Simulation summary

Pd2PtH2 (space group Immm) by a learned potential => energy above this phase of the lowest-lying other polymorph found by crystal structure prediction (both optimised with a machine-learned force field) -61 meV per atom
Bi(CO3)(OH) (space group Pna21) by a learned potential => energy above this phase of the lowest-lying other polymorph found by crystal structure prediction (both optimised with a machine-learned force field) -54 meV per atom
Mg6AuGa2 (space group P-62m) by a learned potential => energy above this phase of the lowest-lying other polymorph found by crystal structure prediction (both optimised with a machine-learned force field) -3 meV per atom